Calculated properties

Q: What does PBEsol give for hexagonal diiron silicide (P6₃/mmc, No. 194) (pressure: 1.5 GPa)?
A: The DOS within ~0.2 eV of EF is 0.978 states/eV per atom, the spin polarization P close to the Fermi level is -39.20 % and the maximum local spin moment is 2.029 μ_B.

Q: What does rVV10 give for α-stannous sulfide (Pnma, No. 62) (remark: without LO-TO splitting)?
A: The top zone-centre optical mode is 267 cm-1.